Simulation summary

amorphous Ga-Zn oxide (Ga:Zn = 2:1), O atom (bonded to 3 Ga; 3.03 Å from the defect) at an O vacancy holding one H (charge +1; as H on metal; the missing O was bonded to 2 Ga and 2 Zn; nearest metals Ga at 2.2 Å, Zn at 2.4 Å, Ga at 2.4 Å, Zn at 2.6 Å and Ga at 3.5 Å) by LAK on r²SCAN geometries (remark: such values missed their lab check; a learned potential made the glass) => oxygen-17 quadrupolar coupling C_Q 5.97 MHz
thermal ALD of Rh on Rh(100) from Rh(cod)Cp, then O2, then H2, doses: 10 Pa for 2 s then 100 Pa for 10 s then 100 Pa for 10 s, with 5 s purges, cod: 1,5-cyclooctadiene by a mean-field microkinetic model on r²SCAN+rVV10//rev-vdW-DF2 (worse than guessing on published processes) (remark: this model missed its lab check; the model has no sink for the precursor's carbon, so any that stays limits growth; no sign that the precursor is stable; saturation is unsure, as dense layers rebuild the surface) => ALD process window, max. temperature (50–400 °C scanned) 400 °C
zinc-blende GaAs [F-43m, cubic], Be-O pair (Be(Ga)–O(As)), charge -1, spin 1/2, about Cs symmetry, nucleus: As with 4 Ga at 2.44 to 2.46 Å, 2.46 Å from the atom with the most spin by PBEsol on HSE06 geometries (remark: this charge is never the stable one) => ⁷⁵As nuclear quadrupole coupling constant 23.0 MHz, atomic spin population (Voronoi partitioning) 0.055 electrons
gas-phase reaction Mo(MeCp)(CO)(NO) + SiH3NHSiH3 → MoH(N(SiH3)2)(MeCp)(CO)(NO), second reactant: a molecular model of an imide bridge; surface modeled: silicon nitride by PW6B95-D3(BJ)//ωB97X-D3(BJ) (remark: not checked against measurements) => activation enthalpy ΔH‡ at 298 K for the singlet pathway from isolated reactants -25.1 kJ mol⁻¹
β-Si₃N₄(0001) with OH and NH coverages of 6.0 and 6.0 nm⁻², band of the bend of OH bonded to Si (4 modes per cell) at the reacting site before the step O-H* + Hf(NMe2)4 → O-Hf(NMe2)3* + HNMe2, cell area 1.5 nm² by rev-vdW-DF2 (remark: not checked against measurements) => absolute IR intensity A per cell (E-field perpendicular to the surface) 98 km/mol
amorphous Ga-Zn oxide (Ga:Zn = 5:1), O atom (bonded to 3 Ga; 2.27 Å from the defect) at an O vacancy (charge 0; the missing O was bonded to 3 Ga; nearest metals Ga at 1.5 Å, Ga at 1.5 Å, Ga at 2.4 Å, Ga at 2.9 Å and Ga at 3.3 Å) by LAK on r²SCAN geometries (remark: such values missed their lab check; a learned potential made the glass) => oxygen-17 quadrupolar coupling C_Q 4.10 MHz
single Ir interstitial in H-free a-SiOC containing 9% C, EF = (E_VBM + E_CBM)/2 by HSE06 on r²SCAN geometries (remark: not checked against measurements; the glass is a bond-switching model) => most stable charge state 1 e
NbAs [I41md], free-standing 0.68 nm thick (112) film, 6 atomic layers, unlike faces with the top one Nb-terminated, with 3.2 F atoms/nm² adsorbed in an ordered layer on the top face, 300 K, current along [1-10] by PBEsol on rescaled r²SCAN geometries (remark: not checked against measurements; functionals differ widely on its moments) => Sharvin conductance per width GSh/W at a Fermi-level offset of -0.2 eV 1.71 G₀/nm, Sharvin conductance per width GSh/W at a Fermi-level offset of -0.1 eV 2.63 G₀/nm, Sharvin conductance per width GSh/W at a Fermi-level offset of +0.1 eV 3.28 G₀/nm, Sharvin conductance per width GSh/W at a Fermi-level offset of +0.2 eV 2.85 G₀/nm
non-crystalline In–Ga–Zn oxide with [In]:[Ga]:[Zn] = 4:1:1, In atom (bonded to 6 O; 2.79 Å from the defect) at interstitial H (charge +1; as a hydroxyl; nearest metals Ga at 2.6 Å, In at 2.6 Å, In at 2.8 Å, In at 3.0 Å and In at 3.3 Å) by LAK on r²SCAN geometries (remark: such values missed their lab check, which had only other elements; a learned potential made the glass; the structure isn't a minimum in HSE06; includes a lasting rearrangement of the glass) => C_Q(¹¹⁵In) -162 MHz
ordered Hf₀.₅Zr₀.₅O₂ [Pc, monoclinic], N-Sc pair (N(O)–Sc(Hf)), polar orthorhombic phase, Hf and Zr in alternate (001) planes, charge +3, spin 1/2, on the O site with 2 Hf and 1 Zr at a mean 2.11 Å, about C1 symmetry, nucleus: Sc with 6 O at 1.96 to 2.25 Å and 1 N at 2.29 Å, part of the defect, 2.29 Å from the atom with the most spin by r²SCAN on HSE06 geometries => atomic spin population (Voronoi partitioning) 0.014 electrons
Ag [Fm-3m], Hf on Ag's site by r²SCAN (remark: not checked against measurements) => heat of solution of Hf from bulk hafnium 0.61 eV
amorphous Ga-Zn mixed oxide with a molar Ga-to-Zn ratio of 1:2, O atom (bonded to 1 Ga and 2 Zn at 1.84 to 2.12 Å), quenched structure 4, no defects by r²SCAN (remark: such values missed their lab check; a learned potential made the glass) => oxygen-17 quadrupolar coupling C_Q 3.21 MHz, asymmetry ηQ of the quadrupole coupling tensor 0.80
SiO2 on Si3N4, Si atom (bonded to 3 N at 1.75 to 1.79 Å and 1 Si at 2.43 Å; 1.5 Å from the defect's centre; 0.5 Å into the amorphous Si3N4 from the interface) at an O vacancy (charge 0; 0.3 Å into the amorphous Si3N4 from the interface) in a stack by r²SCAN ΔSCF on HSE06 geometries (remark: atoms' shifts narrowly missed their lab check; one small model of the interface; the frozen core made Si's shifts 12% too large in test molecules) => change in the same atom's Si 2p binding energy on introducing the defect -0.63 eV
W₂C [P-31m, trigonal], Ge diffusion via vacancies, on the W sublattice, in a pair with one W vacancy by RPBE on r²SCAN geometries (remark: the same calculation in r2SCAN missed its lab check) => activation energy for diffusion with a frozen-in vacancy concentration 1.79 eV
Si(111), with one Cl on each top Si atom, O atom (in O2Ru; bonded to Ru) of reacted RuO4 (split into ClO2Ru (with Cl from the slab, on Si) and 2 × O (on Si)), coverage 0.87 per nm² by PBEsol ΔSCF on r²SCAN+rVV10 geometries (remark: not checked against measurements; other products may be lower; less sure, as electrons probably drifted into a level that the hole pulls down) => O 1s core-level shift (CLS) from the line of O bound to Ru in gas-phase RuO₄ -2.31 eV
4H-SiC, Mg-vacancy pair (Mg(Si)–V(Si)), on two quasi-cubic Si lattice sites, total spin moment 1 μB in the +1 charge state and 0 μB in the 0 charge state by HISS (remark: the spin is unsure; may be a broken-symmetry spin state; the same atoms are lower as another defect) => ΔQ in the one-dimensional configuration coordinate diagram (+1/0) 1.04 amu^½ Å, ΔR_max between charge states +1 and 0 0.14 Å
reaction HCHO* → HCO* + H* on Si-terminated ZrSi₂(021) (axes c < a < b) by RPBE//rev-vdW-DF2 => activation energy from the adsorbed reactant 1.29 eV, Ea,app (from the gas-phase reactant) 0.04 eV
gas-phase ion-pair formation e⁻ + AsMe2(NEt2) → AsMe(NEt2)⁺ + CH3⁻ + e⁻ by PBE0-D3(BJ)//ωB97X-D3(BJ) (remark: not checked against measurements) => 0 K thermochemical limit for the reaction 8.80 eV
non-crystalline In–Ga–Zn oxide with [In]:[Ga]:[Zn] = 1:3:2, O atom (bonded to 1 In and 2 Ga at 1.82 to 2.15 Å), quenched structure 8, no defects by HSE06 on r²SCAN geometries (remark: such values missed their lab check; a learned potential made the glass) => oxygen-17 quadrupolar coupling C_Q 5.38 MHz
isolated Pt adatom at the A-type step (square microfacet) of Cu(111) by RPBE (remark: the adatom is metastable, as it's lower once it enters or rearranges the surface) => adatom energy at the step bottom relative to the terrace -0.857 eV
Ti₂AlN [P6₃/mmc, hexagonal], chlorine trapped by the titanium vacancy, Cl with 3 Ti neighbors, one Al vacates its site to form the antisite Al_Ti, incl. vacancy formation, μ_Cl from Cl₂(g), μ_Ti from pure Ti by RPBE on rescaled r²SCAN geometries (remark: not checked against measurements) => solution energy without ZPE correction 3.19 eV, energy of dissolution (r2SCAN ZPVE included) 3.22 eV
a free-standing (001) film of 10 cation layers cut from rutile (P42/mnm) TiO2, 2×2 cell, with 4 × (O replaced by 2 F) on each face per 84 Å² cell by PBEsol on r²SCAN+rVV10 geometries (remark: not checked against measurements; these methods wrongly put other TiO2 phases below rutile) => excess energy over bulk rutile (P42/mnm) and free HF and H₂O at 0 K -44.6 meV per cation
bare monoclinic HfO₂ (-111) slab, band of the antisymmetric Mo-F stretch of F bonded to Mo (one mode per cell) at the reacting site after the step MoF6 → MoF5* + F*, cell area 1.3 nm² by r²SCAN+rVV10 (remark: other bonds also changed, which the equation doesn't show; the product may have lower forms) => mean length of the bonds involved in the stretch 1.847 Å, interatomic force constant along the bond axis, from the Cartesian Hessian 22.9 eV/Å²
InAs (F-43m) at a substitutional P doping level of 2.8×10²⁰ cm⁻³ (As-site dopant fraction x = 1.56%), neutral dopants in a periodic supercell, lattice constants fixed at the undoped r2SCAN+rVV10 values, without SOC by r²SCAN (remark: not checked against measurements) => number of free charge carriers in the host bands per impurity atom 0.00